Calculated properties

Ni4RuCo3Si4 [Pm] by PBEsol+DMFT -> calculated E_gap 0.00 eV
GeI3 [R-3] by HSE06+D3 -> calculated minimum vertical band gap 3.005 eV